Simulation summary

- Zn2Sn3O8 [P63mc, hexagonal], -3% equibiaxial strain in (0001): SevenNet-0 (machine-learned potential) volume 12.4 Å³ per atom
- Ga2AlSb3 [Cm, monoclinic], Cm ordering: PET-MAD-S 1.6+D3(BJ) (machine-learned potential) volume 28.6 Å³ per atom
- Sb4S3Te3 [C2/m]: SevenNet-0+D3(BJ) (machine-learned potential) volume 28.2 Å³ per atom
- In3B3N5P [P-6m2, hexagonal]: rev-vdW-DF2 volume 14.4 Å³ per atom